| compound | case | functional | remark | thermochemical threshold at 0 K [eV] |
|---|---|---|---|---|
| the gas-phase dissociative electron attachment e⁻ + Nb(O)HEt2 → NbHEt2⁻ (rearranged) + O | - | CCSD(T)//ωB97X-D3(BJ) | not checked against measurements; some of this molecule's thresholds have a large triples correction | 7.44 |
| the gas-phase dissociative ionization e⁻ + Mg(EtCp)F → MgF⁺ + EtCp + 2 e⁻ | - | PBE0-D3(BJ)//ωB97X-D3(BJ) | not checked against measurements | 11.31 |
| gas-phase dissociative ionization e⁻ + Ru(vtms)(CO)4 → Ru(vtms)(CO)3 + CO⁺ + 2 e⁻ | vtms: vinyltrimethylsilane | ωB97M-V//ωB97X-D3(BJ) | not checked against measurements | 15.40 |
| gas-phase dissociative electron attachment e⁻ + Pd(MeCp)(allyl) → Pd(MeCp) + allyl⁻ | - | B2GP-PLYP-D3(BJ)//ωB97X-D3(BJ) | not checked against measurements | 2.92 |
| amidinate-anion loss channel TiCl3(Me-amd) + e⁻ → TiCl3 + Me-amd⁻ for the isolated molecule | Me-amd: N,N'-dimethylacetamidinato | B2GP-PLYP-D3(BJ)//ωB97X-D3(BJ) | not checked against measurements | 2.16 |
| gas-phase dissociative electron attachment e⁻ + Cu(acac)(C2Me2) → Cu(acac)⁻ + MeC≡CMe | C2Me2: 2-butyne, acac: acetylacetonato | ωB97M-V//ωB97X-D3(BJ) | not checked against measurements | 1.24 |
| appearance of I⁺ from gaseous MnI(CO)3 under electron impact (co-products: Mn(CO)3 + 2 e⁻) | - | CCSD(T)//ωB97X-D3(BJ) | not checked against measurements; some of this molecule's thresholds have a large triples correction; includes a large, rough spin-orbit shift; a ground state's spin is unsure; spin-contaminated | 13.55 |
| the gas-phase dissociative ionization e⁻ + Ti(OMe)3(OSiMe3) → Ti(OMe)3⁺ + OSiMe3 + 2 e⁻ | - | B2GP-PLYP-D3(BJ)//ωB97X-D3(BJ) | not checked against measurements | 11.46 |
| gas-phase dissociative electron attachment e⁻ + BCl2(iPr-amd) → BCl2⁻ + iPr-amd | iPr-amd: N,N'-diisopropylacetamidinato | ωB97M-V//ωB97X-D3(BJ) | not checked against measurements | 4.08 |
| gas-phase ion-pair formation e⁻ + LaCl3(NHMe2) → LaCl2(NHMe2)⁺ + Cl⁻ + e⁻ | - | CCSD(T)//ωB97X-D3(BJ) | not checked against measurements | 7.13 |
| gas-phase dissociative ionization e⁻ + PMe2(NEtMe) → PMe2⁺ + NEtMe + 2 e⁻ | - | B2GP-PLYP-D3(BJ)//ωB97X-D3(BJ) | not checked against measurements | 10.81 |
| gas-phase dissociative electron attachment e⁻ + TeMePh → TeMe⁻ + Ph | - | B2GP-PLYP-D3(BJ)//ωB97X-D3(BJ) | not checked against measurements | 1.14 |